Computed values

compound & case & functional & remark & aluminum-27 nuclear quadrupole coupling eQV_zz/h [MHz] & Voronoi atomic spin population ρ [electrons] \\
\hline
aluminum nitride (AlN) & hafnium replacing aluminum ($\mathrm{Hf_{Al}}$), charge -1, spin 1, about Cs symmetry, nucleus: Al with 4 N at 1.90 to 1.94 Å, 2.9 Å from the atom with the most spin, mean of 2 alike & r2SCAN on HSE06 geometries & the ground state is unsure & -3.42 & 0.153 \\